At the harmonic transition-state theory on optB88-vdW//rev-vdW-DF2 level, HI(ads) → H(ads) + I(ads) on Mo(110) at 10.7 nm⁻² F precoverage (1.12 nm² cell) (remark: the same calculation in rev-vdW-DF2 missed its lab check on clean surfaces' barriers; the layer has a lower arrangement that the search missed; the layer rearranges into a higher form than its reference, and a lower one may exist; any barrier to entering the layer is left out; the saddle is mainly another motion than the bond's breaking) shows a log10 of the reaction probability per collision from the gas (300 °C, if the layer doesn't block it) of 0.0.